Computed values

| Compound | Space group | System | Functional | Remark | Work function Φ [eV] |
|---|---|---|---|---|---|
| V<sub>3</sub>CoNi<sub>2</sub> intermetallic | P4/mmm | (110) surface plane, film thickness 8.9 Å | HISS | - | 4.19 |
| 2H-vanadium disulfide | - | freestanding sheet, 4-layer slab | LDA | doubtful | 6.24 |
| AuCu<sub>5</sub> intermetallic | Cmmm | (100) surface plane, film thickness 3.7 Å | PBEsol | doubtful | 4.90 |
| MnNi3 | P63/mmc | (0001) surface, 4.0 Å film | HSE06 | doubtful | 4.05 |
| RhNi<sub>3</sub> intermetallic | I4/mmm | (100) surface plane, film thickness 3.5 Å | vdW-DF2 | - | 5.37 |
| Au4Cu | I4/mmm | (101) surface, 8.5 Å film | SOGGA | - | 5.00 |
| strontium palladium germanide Sr<sub>3</sub>Pd<sub>2</sub>Ge<sub>4</sub> | - | (110) slab, ca. 8 Å thick, in the ordered crystal's own setting, outermost Pd sites occupied by Pt | r2SCAN | - | 3.44 |
| tantalum niobium silicide TaNbSi | Fmmm | (110) surface plane, film thickness 6.6 Å | PBEsol | - | 4.13 |
| zirconium molybdenum silicide ZrMoSi | Pnma | (001) surface plane, film thickness 4.1 Å | PBEsol | - | 4.27 |
| La4In2O | I4/mmm | (100) surface, 9.8 Å film | HSE03 | - | 2.60 |
| zirconium rhodium antimonide ZrRh<sub>8</sub>Sb<sub>2</sub> | Immm | (001) surface plane, film thickness 6.1 Å | r2SCAN | - | 4.76 |
| CaNi<sub>2</sub>Ga intermetallic | P6<sub>3</sub>/mmc | (11-20) surface plane, film thickness 10.2 Å | r2SCAN+rVV10 | - | 3.93 |
| Ta<sub>3</sub>Mo<sub>2</sub> intermetallic | I4/mmm | (110) surface plane, film thickness 9.1 Å | N12 | - | 4.35 |
| Sr<sub>2</sub>Au<sub>2</sub>Bi intermetallic | Cmmm | (110) surface plane, film thickness 4.5 Å | optB88-vdW | - | 3.55 |
| RhNbSe<sub>2</sub>Te<sub>2</sub> | Pm | freestanding sheet, 2-layer slab | LDA+SOC | doubtful | 5.18 |
| In<sub>2</sub>Ga<sub>2</sub>PSb<sub>3</sub> | R-3m | (11-20) surface plane, film thickness 7.9 Å | r2SCAN+SOC | - | 4.55 |
| MgLa<sub>2</sub>Al intermetallic | Fm-3m | (110) surface plane, film thickness 8.1 Å | HSE12s | - | 3.34 |
| HfZrMoIr | F-43m | (110) surface, 11.5 Å film | LDA | - | 4.51 |
| La3Rh2CuIn3 | P-62m | (10-10) surface, 19.5 Å film | PBEsol | - | 2.76 |
| palladium nickel selenide Pd<sub>3</sub>NiSe<sub>8</sub> | C2/m | freestanding sheet, 2-layer slab | r2SCAN-L | - | 5.04 |
| Ag2H2F5 | Immm | (010) surface, 7.2 Å film | HSE03 | - | 7.82 |
| Ru<sub>2</sub>PtNiAl<sub>4</sub> intermetallic | R-3m | (11-20) surface plane, film thickness 10.5 Å | rev-vdW-DF2 | - | 5.07 |
| lanthanum aluminum carbide LaAl<sub>2</sub>C<sub>2</sub> | P-3m1 | (10-11) surface plane, film thickness 11.0 Å | PBEsol+SOC | - | 2.53 |
| Pd<sub>8</sub>Ag intermetallic | - | (100) slab, slab thickness ca. 8 Å, Miller indices {110} in the underlying cubic lattice, Pt substitution at the outermost Pd positions | r2SCAN | - | 5.30 |